DFT results

Q: What does r2SCAN meta-GGA give for a Ga atom (neighbours O at 1.83, 1.84 and 1.86 Å; H at 1.60 Å; nearest metal Zn at 2.87 Å; 1.6 Å from the defect) at an O vacancy holding one H (charge +1; as H on metal; the missing O was bonded to 1 In, 1 Ga and 1 Zn; nearest metals Ga at 1.7 Å, Zn at 2.1 Å, In at 2.3 Å, Zn at 2.8 Å and Zn at 3.0 Å) in InGaZnO₄ (amorphous) (remark: such values missed their lab check; a learned potential made the glass)?
A: The ⁷¹Ga quadrupolar coupling constant C_Q is -10.5 MHz and the EFG tensor asymmetry is 0.82.